{"compound": "oxygen atom transfer between MoO2Br2 and CO to give MoOBr2 and CO2 in the gas phase", "method": "ωB97X-D3(BJ)", "Hirshfeld atomic charge of molybdenum in product 1 [e]": 0.67, "r_C–O (new bond in product 2) [Å]": 1.16, "Mayer bond order (MBO) of the newly formed C–O bond in the second product": 2.11, "Hirshfeld (stockholder) charge on the second product's C atom [e]": 0.35}
{"compound": "gas-phase reaction MoOF4 + Si(NH2)3 → MoOF3 + SiF(NH2)3", "system": "second reactant: a molecular model of a K centre, which is a threefold Si with an unpaired electron; surface modeled: silicon nitride", "method": "ωB97X-D3(BJ)", "Hirshfeld atomic charge of molybdenum in product 1 [e]": 1.05, "r_Si–F (new bond in product 2) [Å]": 1.61, "Mayer bond order (MBO) of the newly formed Si–F bond in the second product": 1.09, "Hirshfeld (stockholder) charge on the second product's Si atom [e]": 0.50}
{"compound": "MoO2I + SiCl3I abstraction channel of the gas-phase MoO2I2 + SiCl3 reaction", "method": "ωB97X-D3(BJ)", "Hirshfeld atomic charge of molybdenum in product 1 [e]": 0.79, "r_Si–I (new bond in product 2) [Å]": 2.39, "Mayer bond order (MBO) of the newly formed Si–I bond in the second product": 1.24, "Hirshfeld (stockholder) charge on the second product's Si atom [e]": 0.29}